crystal; space group; case; method; remark; result
HfVPt₂Se₈; P2/m; ferromagnetic (010) planes stacked antiferromagnetically; r²SCAN+D3(BJ); doubtful; "density of states N(E) averaged over approximately E_F ± 0.4 eV 0.389 states/eV per atom; max. atomic spin moment m_s 1.642 μ_B; energy relative to the solution obtained from ferromagnetic initial spins 89.54 meV per V atom"
MgLa₃Ru; Pm-3m; (001) in-plane biaxial strain of -0.5%; PBEsol; -; volume 32.2 Å³/atom